We ran r2SCAN on vanadium replacing tantalum in LiNbO3-type TaLiO3 and found that its Bader charge of the V atom in charge state +4 is 2.30 e, its Bader charge of the V atom in charge state +3 is 2.32 e, its Bader charge of the V atom in charge state +2 is 2.34 e, its Bader charge of the V atom in charge state 0 is 2.37 e, its Bader charge of the V atom in charge state -1 is 2.22 e and its Bader charge of the V atom in charge state -2 is 1.98 e.
When vanadium replacing hafnium in 1T-HfS2 is calculated with r²SCAN+rVV10 (remark: this charge state isn't settled), the Bader charge of the V atom in charge state -2 is 1.41 e.